DFT (PBEsol) run on PtMn3N (space group P-4m2, #115) finished: density of states within about 0.4 eV of the Fermi level = 0.822 states/eV per atom, largest spin moment on one atom = 2.817 μB, orbital moment of the most magnetic element = 0.025 μB, shear modulus (Hill average) = 104.4 GPa, Young's modulus (Hill average) = 262.4 GPa, elastic constant C11 = 348.2 GPa
AM05 run on SnFeLa2 (space group Pnma, #62) finished: density of states within about 0.4 eV of the Fermi level = 1.093 states/eV per atom
optPBE-vdW run on Ga2ZnLu9 (space group Cmmm, #65), cell parameters taken from Y9ZnGa2 finished: density of states within about 0.4 eV of the Fermi level = 1.094 states/eV per atom
BLYP run on Pt5Cu2Al7 (space group Cmmm) finished: density of states within about 0.4 eV of the Fermi level = 0.241 states/eV per atom
TM run on Ag3Pd3CaSr2Ba3 (space group C2, #5), -1% (100) biaxial strain finished: density of states within about 0.4 eV of the Fermi level = 0.531 states/eV per atom
r2SCAN+rVV10 run on WVNbTaTe8 (space group Cm, #8) finished: density of states within about 0.4 eV of the Fermi level = 0.395 states/eV per atom, spin polarisation near the Fermi level = -5.33 %, largest spin moment on one atom = 1.605 μB
r2SCAN meta-GGA run on NiPdFe3Mn3 (space group Cmcm, #63), at 4.5 GPa finished: density of states within about 0.4 eV of the Fermi level = 0.674 states/eV per atom, spin polarisation near the Fermi level = -59.29 %, largest spin moment on one atom = 3.541 μB
r2SCAN meta-GGA run on ordered La2Ni3PtSi0.5Ge3.5 (space group I-42m, #121) finished: density of states within about 0.4 eV of the Fermi level = 0.572 states/eV per atom, shear modulus (Hill average) = 48.26 GPa, Young's modulus (Hill average) = 128.3 GPa, elastic constant C11 = 150.8 GPa, elastic constant C12 = 112.8 GPa, elastic constant C13 = 104.6 GPa
BEEF-vdW run on Fe2ZnAl (space group I4/mmm), spins ferromagnetic finished: density of states within about 0.4 eV of the Fermi level = 0.650 states/eV per atom, spin polarisation near the Fermi level = -53.89 %, largest spin moment on one atom = 2.368 μB
optB88-vdW run on ZnV3 (space group Pm-3m, #221), ferromagnetic (111) planes stacked antiferromagnetically finished: density of states within about 0.4 eV of the Fermi level = 1.276 states/eV per atom, largest spin moment on one atom = 0.000 μB
DFT (PBEsol) run on BaPdRhGe2 (space group F222), I-4m2 order finished: density of states within about 0.4 eV of the Fermi level = 0.607 states/eV per atom
DFT (PBEsol) run on Zr3TiPt4Pd8 (space group I4/mmm) finished: density of states within about 0.4 eV of the Fermi level = 0.530 states/eV per atom
r2SCAN meta-GGA run on LaY5As6 (space group C2/m), +2% biaxial strain in the (010) plane, other dimensions held finished: density of states within about 0.4 eV of the Fermi level = 0.079 states/eV per atom, energy relative to the unstrained cell = 11.59 meV/atom, mean in-plane stress, positive in tension = 3.537 GPa
TM run on Al2GaFe5 (space group P42/mmc, #131) finished: density of states within about 0.4 eV of the Fermi level = 0.947 states/eV per atom, spin polarisation near the Fermi level = -32.39 %, largest spin moment on one atom = 2.169 μB
r2SCAN+rVV10 run on Pt2La3O7 (space group I4/mmm, #139) finished: density of states within about 0.4 eV of the Fermi level = 0.119 states/eV per atom
BEEF-vdW run on NbSn4S8Se2 (space group P3m1), +4.5% shear strain between [11-20] and [0001] finished: density of states within about 0.4 eV of the Fermi level = 0.168 states/eV per atom
GAM run on Sr3CaAu6Ag2 (space group F222), at 0.5 GPa finished: density of states within about 0.4 eV of the Fermi level = 0.336 states/eV per atom
DFT (PBEsol) run on Al3AgPtCo (space group I4/mmm, #139) finished: density of states within about 0.4 eV of the Fermi level = 0.401 states/eV per atom, spin polarisation near the Fermi level = -11.68 %, shear modulus (Hill average) = 46.10 GPa, Young's modulus (Hill average) = 125.3 GPa, elastic constant C11 = 234.2 GPa, elastic constant C12 = 78.28 GPa
DFT-LDA run on BiSnAu2 (space group Cm, #8) (remark: doubtful) finished: density of states within about 0.4 eV of the Fermi level = 0.386 states/eV per atom
HSEsol run on Ni12Ti2Si7 (space group P-3, #147) finished: density of states within about 0.4 eV of the Fermi level = 0.395 states/eV per atom
DFT (PBEsol) run on Ru4Hf3N7 (space group C2/m, #12) finished: density of states within about 0.4 eV of the Fermi level = 0.563 states/eV per atom
r2SCAN meta-GGA run on Pt2V (space group I41/amd, #141) finished: density of states within about 0.4 eV of the Fermi level = 0.867 states/eV per atom
DFT-LDA run on VSn3Se8 (space group P-3m1), -2.25% biaxial strain in the (0001) plane finished: density of states within about 0.4 eV of the Fermi level = 0.358 states/eV per atom, spin polarisation near the Fermi level = 49.38 %, largest spin moment on one atom = 1.229 μB
DFT (PBEsol) run on Cd3NiPdPtZr3 (space group P-62m, #189) finished: density of states within about 0.4 eV of the Fermi level = 0.755 states/eV per atom